DFT results

| Crystal | System | Functional | Remark | Result |
|---|---|---|---|---|
| Dy-doped polar orthorhombic ZrO₂ (Pca2₁) with Dy on 12.5% of cation sites and charge-compensating vacancies on 3.12% of O sites | at zero stress, single quasirandom Zr₂₈Dy₄O₆₂ supercell without domain walls, tensor axes: 1 long axis, 3 along P (P = 0 in fluorite) | LDA | not checked against measurements; a more distorted form of the stress-free polar phase is lower | piezoelectric constant d33 -3.6 pm/V; piezoelectric constant d31 7.2 pm/V; piezoelectric constant d32 -4.6 pm/V; piezoelectric constant d15 2.4 pm/V; piezoelectric constant d24 14.0 pm/V; piezoelectric constant d33,f of a clamped film (along c) -2.80 pm/V |
| Al adatom on Al-terminated D023 Al3Zr(001) | unreconstructed surface, lowest-energy termination | GGA-PBEsol | the same calculation in r2SCAN missed its lab check on pure metals' adatoms; this ideal face wouldn't be stable in equilibrium | migration barrier 0.59 eV; activation energy of diffusion, formation plus migration (stoichiometric crystal at 300 °C) 0.83 eV; migration barrier counted from the lowest metastable state on its path 0.31 eV |
| the reaction Zr(N(CH3)2)2* + H* → Zr(N(CH3)2)* + HN(CH3)2* on Si-terminated ZrSi2(021) (axes c < a < b) | - | harmonic transition-state theory on rev-vdW-DF2 | this method missed its lab check on barriers; the saddle is only one stage's, and another may be higher; DFT didn't follow the whole path | log10 of the forward rate constant in s⁻¹ (200 °C, per site at unit coverages) 1.9; log10 of the forward rate constant in s⁻¹ (300 °C, per site at unit coverages) 3.9; log10 of the forward rate constant in s⁻¹ (400 °C, per site at unit coverages) 5.3; log10 of the backward rate constant in s⁻¹ (300 °C, per site at unit coverages) 8.9 |
| InP | Ir atom occupying an In lattice site (IrIn), total magnetic moment 0 μB for q = +2 and 1 μB for q = +1 | HSE | from an extrapolated curve; such barriers missed their lab check, and real ones can be far lower | classical capture barrier from the configuration-coordinate curves (electron capture at charge +2) 0.91 eV |
| one bromine atom on free-standing single-layer hexagonal BN containing a single boron vacancy | at the TS for diffusion through the layer | HSE06-D3(BJ) on r2SCAN+rVV10 geometries | - | calculated gap between the filled and empty levels at Γ (in a periodic sheet of 71 atoms) 2.58 eV |
| low quartz (SiO₂) | Pd atom occupying a Si lattice site (PdSi), total spin moment of 2 μB in the 0 charge state and 1 μB in the -1 charge state, with a metastable structure in the -1 charge state | r²SCAN | the spin is unsure; a lower state was found; such values missed their lab check | emission width at 0 K (electron capture at charge 0) 0.56 eV; emission width at 0 K (hole capture at charge -1) 0.55 eV |
| gas-phase decomposition of the CH₂NH₂⁻ anion to CH₂⁻ and neutral NH₂ | parent molecule: aminomethyl radical | ωB97M-V//ωB97X-D3(BJ) | not checked against measurements; the ion is at best metastable | dissociation energy at 0 K 3.20 eV |
| GaN (wurtzite), Ca content 12.5% and Zr content 12.5% of cation sites | unstressed, one Ga₃₆Ca₆Zr₆N₄₈ SQS, uniform polarity inversion across the flat-layer hexagonal state | HSE06 on r2SCAN+rVV10 geometries | not checked against measurements | switching barrier 283.9 meV per formula unit |